Computed values

Crystal & Space group & Case & Method & Calculated E$_{gap}$ [eV] & experiment \\
\hline
C$_{10}$H$_4$Bi$_2$S$_2$ & P2$_1$/c & - & r2SCAN+D4 & 0.00 & - \\
Zr4InCdC2 & P-6m2 & - & HSE06 & 0.00 & - \\
Ti$_2$Al$_2$O$_7$ & C2/c & [001] axis strained uniaxially by +2.25% & r2SCAN+rVV10 & 4.25 & - \\
ZnHgPbTe$_3$ & I4mm & - & OFR2 & 0.00 & - \\
Al$_3$NiPt$_2$ & P-4m2 & P = 12 GPa & HSE06 & 0.00 & - \\
SiI4 & I-43m & - & HSE06+D3 & 3.38 & - \\
In2PSb & Pmc21 & - & HSE06 & 0.48 & - \\
hexagonal C40 TiSi$_2$ & - & biaxial ε$_∥$ = +2%, (10-10) plane & PBEsol & 0.00 & unstrained TiSi2 (face-centred orthorhombic, Fddd): band gap 0 eV (a metal, no gap) \\